With GGA-PBE, we obtain for vanadium substituting for Zr in HfZr2TiO8 in C222 (x_V = 25%) a total spin moment per cell of 1 μB and a maximum spin magnetic moment on a single atom of 1.047 μB.

With vdW-DF-cx, we obtain for a 2D form of portlandite (CaH2O2) (4-layer slab) an electron affinity of 0.75 eV.

With r²SCAN, we obtain for the (10-10) facet of ZrS in P63/mmc (t_film = 5.8 Å) (remark: doubtful) a DOS near EF (about ±0.2 eV) of 0.347 states/eV per atom.

With MACE-MPA-0 (machine-learned potential), we obtain for Zr2VN3 in P-3m1 a shear modulus (VRH average) of 115.2 GPa, a VRH Young's modulus of 299.0 GPa, a second-order elastic constant C11 of 386.5 GPa, a second-order elastic constant C12 of 164.7 GPa, a second-order elastic constant C13 of 180.5 GPa and a second-order elastic constant C33 of 389.8 GPa.

Calculations on As substituting for Se in ZrSeTe in P-3m1 (1 in 8) with PBE+D3(BJ) yield an energy of substitution of 1.52 eV.

With GGA-PBEsol, we obtain for V_Na[0] (next to 4 Bi and 4 Na) in cubic Na3Bi (supercell of 32 atoms) (remark: doubtful) a total spin moment per cell of 0.498 μB and a maximum spin magnetic moment on a single atom of 0.048 μB.

Calculations on the (11-20) facet of ScVNO in R3m (t_film = 9.0 Å) with GGA-PBE (remark: doubtful) yield a DOS near EF (about ±0.2 eV) of 0.615 states/eV per atom.

Calculations on WAsBr in P63mc with r²SCAN+D3(BJ) yield a mean atomic volume of 20.8 Å³ per atom.

Calculations on the (311) surface of cubic SrF2 in Fm-3m (5.3 Å film) with r²SCAN+D3(BJ)-ATM yield an ionization energy of 6.48 eV. As measured, SrF2 (Fm-3m) has an ionisation energy of 10.96 eV (printed as work function, Fermi energy plus half the gap).

Calculations on a sheet of TiSnS2Se2 with GGA-PBEsol yield a unit cell dimension a of 3.510 angstrom, a cell parameter along the b axis of 6.398 angstrom, a ⟨dNN⟩ of 2.513 angstrom, a distance between the outermost atomic planes of 3.243 angstrom and a mean separation ⟨d⟩ between tin and its 6 closest neighbors of 2.646 angstrom.

With PET-OMat-S (machine-learned potential), we obtain for the (010) facet of CoNiGeSi in Pmc21 (t_film = 17.8 Å) an E_surf of 1.88 J m⁻².

With MS2, we obtain for the (10-10) facet of wurtzite AlP (t_film = 10.0 Å) an electron affinity of 3.72 eV.

Calculations on CoNi2Cu2 in I4/mmm with GGA-PBEsol yield a formation enthalpy of 0.09 eV/atom.

With HSE06@PBE, we obtain for a 2D form of r-BN in R3m (1-layer-thick film) an electron affinity of 0.99 eV. In the lab, BN (cubic, F-43m) shows an electron affinity of -0.3 eV.

With r²SCAN, we obtain for a (001) film of PdSi (about 12 Å thick, with Al for the outermost Si) an electron work function of 4.09 eV.

With r²SCAN+D3(BJ), we obtain for As substituting for S (site 1 of 4) in WMoS2Se2 in P3m1 (1 in 12) a calculated electronic gap between occupied and empty levels of 0.000 eV.